{"compound": "CaTiO3 perovskite with 2 Al on Ti sites and 1 oxygen vacancy per 8 f.u.", "system": "zero-stress geometry in P1, lowest-energy atomic arrangement found, axes chosen so that a_pc ≤ b_pc ≤ c_pc", "method": "LDA", "remark": "not checked against measurements; the cell is polar, so this may be a frozen ferroelectric's response; includes local shifts around the defects", "ionic dipole moment per unit volume from formal charges [μC cm⁻²]": 2.7}
{"compound": "Zr-doped SrTiO3 perovskite (1 Zr replacing Ti per 4 f.u.)", "system": "(111)-oriented film under -2% biaxial strain, space group P1, pseudocubic axes with a ≤ b ≤ c", "method": "GGA-PBEsol", "remark": "not checked against measurements; for one orientation of the dopants; the cell is polar, so this may be a frozen ferroelectric's response; omits the quantum motion that keeps real SrTiO3 non-polar; includes local shifts around the defects", "ionic dipole moment per unit volume from formal charges [μC cm⁻²]": 8.6}
{"compound": "C-doped SrTiO3 perovskite (1 C replacing Ti per 4 f.u.)", "system": "stress-free, space group P1, pseudocubic axes a ≤ b ≤ c", "method": "GGA-PBEsol", "remark": "not checked against measurements; the cell is polar, so this may be a frozen ferroelectric's response; omits the quantum motion that keeps real SrTiO3 non-polar; includes local shifts around the defects", "ionic dipole moment per unit volume from formal charges [μC cm⁻²]": 55.4}
{"compound": "superlattice of alternating (110) layers of perovskite SrTiO3 and BaTiO3", "system": "1 and 1 cation planes in turn, stress-free, space group Pm, pseudocubic axes a ≤ b", "method": "r2SCAN+rVV10", "remark": "not checked against measurements; the cell is polar, so this may be a frozen ferroelectric's response; omits the quantum motion that keeps real SrTiO3 non-polar", "ionic dipole moment per unit volume from formal charges [μC cm⁻²]": 18.2}
{"compound": "perovskite BaTiO3 with 1 Ti vacancy and 2 O vacancies in 8 formula units", "system": "lowest arrangement found, stress-free, space group Cm, pseudocubic axes a ≤ b ≤ c", "method": "r2SCAN+rVV10", "remark": "not checked against measurements; the cell is polar, so this may be a frozen ferroelectric's response; includes local shifts around the defects", "ionic dipole moment per unit volume from formal charges [μC cm⁻²]": 14.1}
{"compound": "anatase TiO2 with 1 Zn for Ti and 1 O vacancy in 8 formula units", "system": "lowest arrangement found, stress-free, space group Cm, the ideal anatase cell's axes a ≤ b", "method": "LDA", "remark": "not checked against measurements; an anion lies between two sites, so this means little; the cell is polar, so this may be a frozen ferroelectric's response; includes local shifts around the defects", "ionic dipole moment per unit volume from formal charges [μC cm⁻²]": 7.1}
{"compound": "PbTiO3 with the perovskite structure", "system": "(001)-oriented film under +3% biaxial strain, Amm2 phase, pseudocubic axes with a ≤ b", "method": "LDA", "remark": "not checked against measurements; functionals give different space groups; the cell is polar, so this may be a frozen ferroelectric's response", "ionic dipole moment per unit volume from formal charges [μC cm⁻²]": 54.3}
{"compound": "rutile-type TiO2 with 1 Ta on the Ti sublattice and 1 N on the O sublattice per 8-formula-unit cell", "system": "most stable ordering identified (Cm), optimized at zero stress, undistorted rutile axes labeled so that a ≤ b", "method": "r2SCAN+rVV10", "remark": "not checked against measurements; the cell is polar, so this may be a frozen ferroelectric's response; undoped rutile TiO2 comes out much too soft; includes local shifts around the defects", "ionic dipole moment per unit volume from formal charges [μC cm⁻²]": 3.3}